{"compound": "CaZn2As2", "space_group": "P-3m1", "system": "temperature: 600, bands: hse06, doping: 19", "method": "Boltzmann transport at a constant relaxation time (r2SCAN's bands fitted to HSE06's, with spin-orbit coupling)", "p-type Seebeck coefficient S (10¹⁹ cm⁻³, 600 K, CRTA) [μV/K]": 303, "hole inertial (conductivity) effective mass at 600 K for p = 10¹⁹ cm⁻³ [m0]": 0.39, "Nv*K* (p-type, 10¹⁹ cm⁻³, 600 K)": 1.6, "peak thermoelectric power factor (PF) for holes at 600 K with a constant relaxation time of 10 fs [μW/(cm K²)]": 13.1, "(S²σ)_max for hole doping along the highest-PF axis (CRTA, τ = 10 fs, T = 600 K) [μW/(cm K²)]": 13.4, "peak σS² along the most favourable axis relative to σS² along the least favourable axis at equal p-type doping (600 K)": 1.0}
{"compound": "Bi2 Te3", "space_group": "Fddd", "system": "temperature: 600, bands: hse06, doping: 19", "method": "Boltzmann transport at a constant relaxation time (r2SCAN's bands fitted to HSE06's, with spin-orbit coupling)", "p-type Seebeck coefficient S (10¹⁹ cm⁻³, 600 K, CRTA) [μV/K]": 10, "hole inertial (conductivity) effective mass at 600 K for p = 10¹⁹ cm⁻³ [m0]": 1.43, "Nv*K* (p-type, 10¹⁹ cm⁻³, 600 K)": 1.3, "peak thermoelectric power factor (PF) for holes at 600 K with a constant relaxation time of 10 fs [μW/(cm K²)]": 17.3, "(S²σ)_max for hole doping along the highest-PF axis (CRTA, τ = 10 fs, T = 600 K) [μW/(cm K²)]": 26.7, "peak σS² along the most favourable axis relative to σS² along the least favourable axis at equal p-type doping (600 K)": 2.2}